Computed values

At the LAK on r²SCAN geometries level, an In atom (bonded to 5 O; 3.52 Å from the defect) at an O vacancy holding one H (charge +1; as H on metal; the missing O was bonded to 4 In; nearest metals In at 2.3 Å, In at 2.4 Å, In at 2.5 Å, In at 2.5 Å and In at 3.0 Å) in amorphous In2O3 (remark: such values missed their lab check, which had only other elements; a learned potential made the glass) shows a nuclear quadrupole interaction constant C_Q(¹¹⁵In) of 168 MHz.
According to r²SCAN with semicore states, an In atom (bonded to 5 O at 2.05 to 2.28 Å) in amorphous InZnO_x (In/Zn = 2/1) (quenched structure 4, no defects) (remark: such values missed their lab check, which had only other elements; a learned potential made the glass) has a nuclear quadrupole interaction constant C_Q(¹¹⁵In) of 305 MHz.
According to LAK on r²SCAN geometries, an In atom (bonded to 5 O; to 6 O without the defect; 2.33 Å from the defect) at an O vacancy (charge +2; the missing O was bonded to 3 In and 1 Ga; nearest metals In at 2.2 Å, Ga at 2.2 Å, In at 2.3 Å, In at 2.5 Å and In at 3.3 Å) in amorphous In-Ga oxide (In:Ga = 3:1) (remark: such values missed their lab check, which had only other elements; a learned potential made the glass; the structure isn't a minimum in HSE06; the sign means little, as η is near 1) has a nuclear quadrupole interaction constant C_Q(¹¹⁵In) of -176 MHz.
According to LAK on r²SCAN geometries, an In atom (bonded to 5 O at 2.09 to 2.32 Å) in In-Ga-Zn oxide (amorphous, 4:1:1 metal atomic ratio) (quenched structure 5, no defects) (remark: such values missed their lab check, which had only other elements; a learned potential made the glass) has a nuclear quadrupole interaction constant C_Q(¹¹⁵In) of -213 MHz.
At the LAK on r²SCAN geometries level, an In atom (bonded to 6 O at 2.08 to 2.33 Å) in In-Ga-Zn oxide (amorphous, 10:1:1 metal atomic ratio) (quenched structure 5, no defects) (remark: such values missed their lab check, which had only other elements; a learned potential made the glass) shows a nuclear quadrupole interaction constant C_Q(¹¹⁵In) of 108 MHz.
At the HSE06 on r²SCAN geometries level, an In atom (neighbours O at 2.12, 2.12, 2.17, 2.18 and 2.44 Å; H at 1.93 Å; nearest metal Ga at 3.06 Å; 1.93 Å from the defect) at interstitial H (charge -1; as H on metal; nearest metals In at 1.9 Å, In at 1.9 Å, Ga at 2.3 Å, In at 3.2 Å and Ga at 3.3 Å) in amorphous InGaO_x (In/Ga = 2/1) (remark: such values missed their lab check, which had only other elements; a learned potential made the glass; usually not the lowest form at this charge) shows a nuclear quadrupole interaction constant C_Q(¹¹⁵In) of 217 MHz and an asymmetry ηQ of the quadrupole coupling tensor of 0.73.